When rhombohedral Ca2Y2Rh3 (#166) is calculated with DFT-r2SCAN, the N_3d(E_F) of Ca in states/(eV·Ca atom) is 0.34, the N_4d(E_F) of Y in states/(eV·Y atom) is 0.42 and the N_4d(E_F) of Rh in states/(eV·Rh atom) is 0.24. When orthorhombic SrAuIn4 (#51) is calculated with DFT-r2SCAN, the N_4d(E_F) of Sr in states/(eV·Sr atom) is 0.35, the N_5d(E_F) of Au in states/(eV·Au atom) is 0.087, the N_5s(E_F) of In in states/(eV·In atom) is 0.12 and the N_5p(E_F) of In in states/(eV·In atom) is 0.35. We ran r2SCAN+rVV10 on Au2Te3Se (P-1) and found that its N_5d(E_F) of Au in states/(eV·Au atom) is 0.19, its N_5s(E_F) of Te in states/(eV·Te atom) is 0.023, its N_5p(E_F) of Te in states/(eV·Te atom) is 0.53 and its N_4p(E_F) of Se in states/(eV·Se atom) is 0.41. When In3O3N (Ima2) is calculated with DFT-r2SCAN, the N_5s(E_F) of In in states/(eV·In atom) is 0.001, the N_5p(E_F) of In in states/(eV·In atom) is 0.001, the N_2p(E_F) of O in states/(eV·O atom) is 0.002 and the N_2p(E_F) of N in states/(eV·N atom) is 0.065. We ran DFT-r2SCAN on BaRu2Ga9 (P6/mmm) and found that its N_5d(E_F) of Ba in states/(eV·Ba atom) is 0.15, its N_4d(E_F) of Ru in states/(eV·Ru atom) is 0.53, its N_4s(E_F) of Ga in states/(eV·Ga atom) is 0.025 and its N_4p(E_F) of Ga in states/(eV·Ga atom) is 0.28. We ran DFT-r2SCAN on monoclinic Sc2Ir2Ga3Al (#8) and found that its N_3d(E_F) of Sc in states/(eV·Sc atom) is 0.81, its N_5d(E_F) of Ir in states/(eV·Ir atom) is 0.45, its N_4s(E_F) of Ga in states/(eV·Ga atom) is 0.035, its N_4p(E_F) of Ga in states/(eV·Ga atom) is 0.37 and its N_3p(E_F) of Al in states/(eV·Al atom) is 0.36. We ran DFT-r2SCAN on orthorhombic NbCu3 (#59) and found that its N_4d(E_F) of Nb in states/(eV·Nb atom) is 0.71 and its N_3d(E_F) of Cu in states/(eV·Cu atom) is 0.088. When orthorhombic NiAsTe (#31) is calculated with DFT-r2SCAN, the N_4s(E_F) of As in states/(eV·As atom) is 0.079, the N_4p(E_F) of As in states/(eV·As atom) is 0.38, the N_3d(E_F) of Ni in states/(eV·Ni atom) is 0.72, the N_5s(E_F) of Te in states/(eV·Te atom) is 0.057 and the N_5p(E_F) of Te in states/(eV·Te atom) is 0.39. When orthorhombic BaLa4Se6 (#63) is calculated with r2SCAN+rVV10, the N_5d(E_F) of Ba in states/(eV·Ba atom) is 0.073, the N_5d(E_F) of La in states/(eV·La atom) is 0.67, the N_4f(E_F) of La in states/(eV·La atom) is 0.12 and the N_4p(E_F) of Se in states/(eV·Se atom) is 0.054. When rhombohedral Sr2CaPd6Pt3 (#166) is calculated with DFT-r2SCAN, the N_4d(E_F) of Sr in states/(eV·Sr atom) is 0.16, the N_3d(E_F) of Ca in states/(eV·Ca atom) is 0.14, the N_4d(E_F) of Pd in states/(eV·Pd atom) is 0.87 and the N_5d(E_F) of Pt in states/(eV·Pt atom) is 1.01. When tetragonal La2Pt3AgAs4 (#115) is calculated with DFT-r2SCAN, the N_5d(E_F) of La in states/(eV·La atom) is 0.28, the N_4f(E_F) of La in states/(eV·La atom) is 0.089, the N_5d(E_F) of Pt in states/(eV·Pt atom) is 0.22, the N_4d(E_F) of Ag in states/(eV·Ag atom) is 0.059, the N_4s(E_F) of As in states/(eV·As atom) is 0.026 and the N_4p(E_F) of As in states/(eV·As atom) is 0.23. We ran DFT-r2SCAN on orthorhombic Nb2Rh3Pt3 (#47) and found that its N_4d(E_F) of Nb in states/(eV·Nb atom) is 0.22, its N_4d(E_F) of Rh in states/(eV·Rh atom) is 0.68 and its N_5d(E_F) of Pt in states/(eV·Pt atom) is 0.46. We ran DFT-r2SCAN on orthorhombic Mn5Rh6Ge (#71) and found that its N_3d(E_F) of Mn in states/(eV·Mn atom) is 0.26, its N_4d(E_F) of Rh in states/(eV·Rh atom) is 0.51, its N_4s(E_F) of Ge in states/(eV·Ge atom) is 0.034 and its N_4p(E_F) of Ge in states/(eV·Ge atom) is 0.17. We ran DFT-r2SCAN on trigonal Ti2Cu4Zn3 (#164) and found that its N_3d(E_F) of Ti in states/(eV·Ti atom) is 1.11, its N_3d(E_F) of Cu in states/(eV·Cu atom) is 0.10 and its N_3d(E_F) of Zn in states/(eV·Zn atom) is 0.010. We ran DFT-r2SCAN on hexagonal ThPtAl (#189) and found that its N_6d(E_F) of Th in states/(eV·Th atom) is 0.42, its N_5f(E_F) of Th in states/(eV·Th atom) is 0.13, its N_5d(E_F) of Pt in states/(eV·Pt atom) is 0.095 and its N_3p(E_F) of Al in states/(eV·Al atom) is 0.20. We ran DFT-r2SCAN on W2Pd3Pt4 (C2/m) and found that its N_5d(E_F) of W in states/(eV·W atom) is 0.68, its N_4d(E_F) of Pd in states/(eV·Pd atom) is 0.24 and its N_5d(E_F) of Pt in states/(eV·Pt atom) is 0.27. When orthorhombic Mg2Ir2B (#65) is calculated with DFT-r2SCAN, the N_5d(E_F) of Ir in states/(eV·Ir atom) is 0.17 and the N_2p(E_F) of B in states/(eV·B atom) is 0.097. When CaCu4Al6 (P-6m2) is calculated with DFT-r2SCAN, the N_3d(E_F) of Ca in states/(eV·Ca atom) is 0.29, the N_3d(E_F) of Cu in states/(eV·Cu atom) is 0.059 and the N_3p(E_F) of Al in states/(eV·Al atom) is 0.26. When rhombohedral LaMgAu4In2 (#166) is calculated with DFT-r2SCAN, the N_5d(E_F) of La in states/(eV·La atom) is 0.74, the N_4f(E_F) of La in states/(eV·La atom) is 0.082, the N_5d(E_F) of Au in states/(eV·Au atom) is 0.071, the N_5s(E_F) of In in states/(eV·In atom) is 0.062 and the N_5p(E_F) of In in states/(eV·In atom) is 0.52. We ran DFT-r2SCAN on trigonal TiOs3Be8 (#156) and found that its N_3d(E_F) of Ti in states/(eV·Ti atom) is 0.54 and its N_5d(E_F) of Os in states/(eV·Os atom) is 0.89. We ran r2SCAN+rVV10 on InIr4Te8 (F-43m) and found that its N_5s(E_F) of In in states/(eV·In atom) is 0.003, its N_5p(E_F) of In in states/(eV·In atom) is 0.14, its N_5d(E_F) of Ir in states/(eV·Ir atom) is 0.65, its N_5s(E_F) of Te in states/(eV·Te atom) is 0.017 and its N_5p(E_F) of Te in states/(eV·Te atom) is 0.94. When monoclinic PdAu8Zn2 (#12) is calculated with DFT-r2SCAN, the N_4d(E_F) of Pd in states/(eV·Pd atom) is 0.35, the N_5d(E_F) of Au in states/(eV·Au atom) is 0.087 and the N_3d(E_F) of Zn in states/(eV·Zn atom) is 0.006. When orthorhombic CaCo2B6 (#71) is calculated with DFT-r2SCAN, the N_3d(E_F) of Ca in states/(eV·Ca atom) is 0.060, the N_3d(E_F) of Co in states/(eV·Co atom) is 0.49 and the N_2p(E_F) of B in states/(eV·B atom) is 0.11. When Pd5AlSn (P4/mmm) is calculated with DFT-r2SCAN, the N_4d(E_F) of Pd in states/(eV·Pd atom) is 0.17, the N_3p(E_F) of Al in states/(eV·Al atom) is 0.47, the N_5s(E_F) of Sn in states/(eV·Sn atom) is 0.11 and the N_5p(E_F) of Sn in states/(eV·Sn atom) is 0.26.